Calculated properties

splitting of a free POCl molecule into neutral PO and Cl fragments by PBE0-D3(BJ)//ωB97X-D3(BJ) (remark: not checked against measurements) → bond dissociation energy D_0 3.80 eV
gas-phase dissociation AlMe(SMe) → Al(SMe) + CH3 by r2SCAN-D4//ωB97X-D3(BJ) (remark: not checked against measurements) → bond dissociation energy D_0 1.85 eV